When the aqueous half-reaction [SnF2(OH)4]²⁻ + 2 H⁺ + 2 e⁻ ⇌ [SnF2(OH)2]²⁻ + 2 H2O is calculated with ωB97M-V/SMD//B3LYP-D4 with 12 explicit outer waters plus a DLPNO-CCSD(T) correction found without them (remark: the method's mean absolute error on like measurements is 0.09 V), the standard reduction potential vs SHE is -0.12 V.
We ran ωB97M-V/SMD//B3LYP-D4 with 12 explicit outer waters plus a DLPNO-CCSD(T) correction found without them on the reduction half-cell [Pd(OH)₃(H₂O)₃]⁺ + 2 e⁻ ⇌ [Pd(OH)₃(H₂O)]⁻ + 2 H₂O (aqueous) (remark: the method's mean absolute error on like measurements is 0.09 V) and found that its standard reduction potential vs SHE is 1.11 V.
When the aqueous half-reaction [Cu(SO3)(H2O)3] + e⁻ ⇌ [Cu(SO3)(H2O)]⁻ + 2 H2O (ligand, in any protonation state: sulfite) is calculated with PBE0-D3(BJ)/SMD//B3LYP-D4 with no outer waters and a literature proton hydration energy (remark: the same calculation in ωB97M-V/SMD missed its lab check; the method's mean absolute error on like measurements is 0.38 V), the standard reduction potential vs SHE is 0.24 V.
We ran ωB97M-V/SMD//B3LYP-D4 with no outer waters and a literature proton hydration energy on the aqueous half-reaction [Mn(NH3)4(H2O)2]³⁺ + e⁻ ⇌ [Mn(NH3)4(H2O)2]²⁺ (remark: this method missed its lab check; the method's mean absolute error on like measurements is 0.49 V) and found that its standard reduction potential vs SHE is 1.33 V.
When the aqueous half-reaction [CeF2(H2O)6]²⁺ + e⁻ ⇌ [CeF2(H2O)6]⁺ is calculated with ωB97M-V/SMD//B3LYP-D4 with 12 explicit outer waters (remark: the method's mean absolute error on like measurements is 0.19 V), the standard reduction potential vs SHE is 1.83 V.
When the aqueous half-reaction [VOF3(H2O)2] + H⁺ + e⁻ ⇌ [VF3(OH)(H2O)2] is calculated with PBE0-D3(BJ)/SMD//B3LYP-D4 with no outer waters (remark: the same calculation in ωB97M-V/SMD missed its lab check; the method's mean absolute error on like measurements is 0.38 V), the standard reduction potential vs SHE is 0.84 V.
We ran r2SCAN-D4/SMD//B3LYP-D4 with no outer waters on the aqueous half-reaction [RuOF5]⁻ + 2 H⁺ + 2 e⁻ ⇌ [RuF5(H2O)]⁻ (remark: the same calculation in ωB97M-V/SMD missed its lab check; the method's mean absolute error on like measurements is 0.26 V; a closed shell was kept, though an open one is lower) and found that its standard reduction potential vs SHE is 1.29 V.
When the aqueous half-reaction [RuF(OH)(H2O)4]²⁺ + e⁻ ⇌ [RuF(OH)(H2O)4]⁺ is calculated with LC-ωPBE-D3(BJ)/SMD//B3LYP-D4 with no outer waters and a literature proton hydration energy (remark: the same calculation in ωB97M-V/SMD missed its lab check; the method's mean absolute error on like measurements is 0.44 V), the standard reduction potential vs SHE is 1.50 V.